DFT results

W2MoSiC4 [P3m1], P3m1 order with 10% unlike pairs; OFR2 (remark: doubtful: it includes the strain energy of another functional's geometry); E_form: 0.3 eV per atom
strontium calcium ruthenium hydride (SrCaRuH6) [F-43m]; PBEsol; E_form: -0.6 eV per atom
NbMoB2 [Amm2]; LDA (remark: doubtful: it includes the strain energy of another functional's geometry); E_form: -0.7 eV per atom
ZrPt4S7Se3 [P3m1]; r2SCAN+rVV10; E_form: -0.7 eV per atom